Au2AgAl intermetallic in #123, (110)-oriented surface, 6.6 Å film by HSE06 hybrid DFT (remark: doubtful) -> density of states within about 0.2 eV of the Fermi level 0.235 states/eV per atom
hafnium zirconium sulfide (HfZr3S6) in #12, (010)-oriented surface, 16.0 Å film by HSE06 hybrid DFT -> density of states within about 0.2 eV of the Fermi level 0.307 states/eV per atom
tantalum selenide (Ta2Se) in #129, 2D form, 1 layer by r2SCAN+D3(BJ)+SOC -> density of states within about 0.2 eV of the Fermi level 0.644 states/eV per atom
NbWSi2C4 in P3m1, (11-20) surface, 6.3 Å film by DFT (PBEsol) -> density of states within about 0.2 eV of the Fermi level 0.212 states/eV per atom
TiPd, (100) film, about 11 Å thick, with Au for the outermost Pd by r2SCAN meta-GGA -> density of states within about 0.2 eV of the Fermi level 1.213 states/eV per atom
Ta3Mo intermetallic in #12, (100)-oriented surface, 13.8 Å film by DFT (PBEsol) -> density of states within about 0.2 eV of the Fermi level 1.095 states/eV per atom
Ni2AgCu5 intermetallic in #25, (110)-oriented surface, 10.4 Å film by HSE06 hybrid DFT -> density of states within about 0.2 eV of the Fermi level 0.305 states/eV per atom
BaIrIn2 in Cmcm, (110) surface, 8.2 Å film by r2SCAN meta-GGA -> density of states within about 0.2 eV of the Fermi level 0.743 states/eV per atom
praseodymium cobalt germanide (PrCoGe) in #129 by PBEsol+SOC -> density of states within about 0.2 eV of the Fermi level 2.486 states/eV per atom, largest spin moment on one atom 1.857 μB, largest orbital moment on one atom, in size 1.350 μB
TiVMoCo in P4mm, (110) surface, 10.6 Å film by OFR2 -> density of states within about 0.2 eV of the Fermi level 1.049 states/eV per atom
Ag5Cu3 intermetallic in #160, (11-20)-oriented surface, 5.6 Å film by r2SCAN meta-GGA -> density of states within about 0.2 eV of the Fermi level 0.339 states/eV per atom
lautite (CuAsS) in #62, (110)-oriented surface, 7.1 Å film by DFT (PBEsol) -> density of states within about 0.2 eV of the Fermi level 0.145 states/eV per atom
Ba6IrPt intermetallic in #148 by vdW-DF-cx -> density of states within about 0.2 eV of the Fermi level 0.950 states/eV per atom
lanthanum indium oxide (LaInO) in #129 by HISS+SOC (remark: doubtful) -> density of states within about 0.2 eV of the Fermi level 0.334 states/eV per atom
V3Mo2Rh intermetallic in #123, (101)-oriented surface, 5.7 Å film by DFT-LDA -> density of states within about 0.2 eV of the Fermi level 1.254 states/eV per atom
Y4ZnGa3 in Imm2, (010) surface, 8.6 Å film by DFT (PBEsol) -> density of states within about 0.2 eV of the Fermi level 1.091 states/eV per atom
MnFe3Co2 intermetallic in #65, (010)-oriented surface, 6.0 Å film by PBEsol+SOC -> density of states within about 0.2 eV of the Fermi level 1.187 states/eV per atom, largest spin moment on one atom 2.746 μB, largest orbital moment on one atom, in size 0.068 μB
W5Mo7 intermetallic in #12, (100)-oriented surface, 20.0 Å film by HSE06 hybrid DFT -> density of states within about 0.2 eV of the Fermi level 0.456 states/eV per atom
Zr4NiAg in P4/mcc, (101) surface, 4.1 Å film by BEEF-vdW -> density of states within about 0.2 eV of the Fermi level 1.460 states/eV per atom
PdZn8 intermetallic in #139, (110)-oriented surface, 11.5 Å film by HSE06 hybrid DFT -> density of states within about 0.2 eV of the Fermi level 0.228 states/eV per atom
Sc5IrZn4 intermetallic in #123, (101)-oriented surface, 12.8 Å film by BLYP -> density of states within about 0.2 eV of the Fermi level 0.872 states/eV per atom
ZrPd2Al5 intermetallic in #139, (100)-oriented surface, 8.2 Å film by BEEF-vdW -> density of states within about 0.2 eV of the Fermi level 0.441 states/eV per atom
TiTaMoCo intermetallic in #216, (110)-oriented surface, 4.3 Å film by N12 (remark: doubtful) -> density of states within about 0.2 eV of the Fermi level 0.954 states/eV per atom
Zr5Ga3 intermetallic, (101) thin film, about 7 Å thick, with Al for the outermost Ga by DFT (PBEsol) -> density of states within about 0.2 eV of the Fermi level 1.209 states/eV per atom
BaNiGa2 intermetallic in #166 by HSE06 hybrid DFT -> density of states within about 0.2 eV of the Fermi level 0.615 states/eV per atom, mean Fermi velocity 5.176 10⁵ m/s
AuCu3 in I4/mmm, (100) surface, 7.4 Å film by DFT (PBEsol) (remark: doubtful) -> density of states within about 0.2 eV of the Fermi level 0.324 states/eV per atom
Ta3Nb4Rh intermetallic in #123, (110)-oriented surface, 11.5 Å film by HSE06 hybrid DFT -> density of states within about 0.2 eV of the Fermi level 0.853 states/eV per atom
lanthanum nickel tin phosphide (LaNi2SnP) in #129, (100)-oriented surface, 6.4 Å film by DFT (PBEsol) -> density of states within about 0.2 eV of the Fermi level 0.612 states/eV per atom
ruthenium silicide (Ru2Si) in #12, (100)-oriented surface, 4.9 Å film by r2SCAN meta-GGA -> density of states within about 0.2 eV of the Fermi level 1.033 states/eV per atom
ThCr2Si2-type Fe2TbGe2, (100)-oriented surface, 7.9 Å film by DFT (PBEsol) -> density of states within about 0.2 eV of the Fermi level 1.933 states/eV per atom, spin polarisation near the Fermi level -69.71 %, largest spin moment on one atom 5.829 μB
PtCu3 intermetallic in #139 by r2SCAN+SOC -> density of states within about 0.2 eV of the Fermi level 0.337 states/eV per atom, mean Fermi velocity 6.926 10⁵ m/s
2H-TaS2 in P63/mmc, sheet, 4 layers by DFT-LDA (remark: doubtful: the average over energy may be far from the value at the Fermi level itself, and can even change the other way) -> density of states within about 0.2 eV of the Fermi level 0.789 states/eV per atom